First-principles data

monoclinic HfO₂ in P2₁/c, #14, tungsten dopant on a hafnium site complexed with a sulfur dopant on an oxygen site (W_Hf–S_O), charge 0, spin 1, on the O site with 3 Hf at a mean 2.08 Å, about C1 symmetry, nucleus: Hf with 6 O at 2.03 to 2.34 Å and 1 S at 2.39 Å, 4.4 Å from the atom with the most spin by DD-PBE0 on HSE06 geometries (remark: hardly checked against measurements for such a metal; the isotropic part lacks core polarization) → ¹⁷⁷Hf Fermi contact hyperfine interaction 11.3 MHz, axial part (A∥ − A_iso)/2 of the ¹⁷⁷Hf hyperfine tensor 0.81 MHz
ordered Hf₀.₅Zr₀.₅O₂ in Pc, #7, tantalum dopant on a hafnium site complexed with an aluminum dopant on a zirconium site (Ta_Hf–Al_Zr), polar orthorhombic phase, Hf and Zr in alternate (001) planes, charge -1, spin 1/2, about C1 symmetry, nucleus: Hf with 7 O at 2.04 to 2.25 Å, 3.49 Å from the atom with the most spin by DFT-HSE06 (remark: hardly checked against measurements for such a metal; the isotropic part lacks core polarization) → ¹⁷⁷Hf Fermi contact hyperfine interaction 17.7 MHz, axial part (A∥ − A_iso)/2 of the ¹⁷⁷Hf hyperfine tensor 0.46 MHz
theta-Al₂O₃, interstitial hydrogen atom complexed with a hafnium dopant on an aluminum site (Hᵢ–Hf_Al), charge +1, spin 1/2, on the Al site with 6 O at a mean 1.93 Å, about Cs symmetry, nucleus: Hf with 6 O at 2.02 to 2.22 Å and 1 H at 2.48 Å, part of the defect, 2.48 Å from the atom with the most spin by DFT-HSE06 (remark: hardly checked against measurements for such a metal; this charge is never the stable one; the orbital term is left out, and may be large; the isotropic part lacks core polarization) → ¹⁷⁷Hf Fermi contact hyperfine interaction 124 MHz, axial part (A∥ − A_iso)/2 of the ¹⁷⁷Hf hyperfine tensor 7.47 MHz
2H-AlN, native nitrogen interstitial complexed with a hafnium dopant on an aluminum site (Nᵢ–Hf_Al), charge +1, spin 1/2, about C1 symmetry, nucleus: Hf with 6 N at 2.02 to 2.68 Å, part of the defect, 2.05 Å from the atom with the most spin by DD-PBE0 on HSE06 geometries (remark: the isotropic part lacks core polarization) → ¹⁷⁷Hf Fermi contact hyperfine interaction -16.0 MHz, axial part (A∥ − A_iso)/2 of the ¹⁷⁷Hf hyperfine tensor 1.61 MHz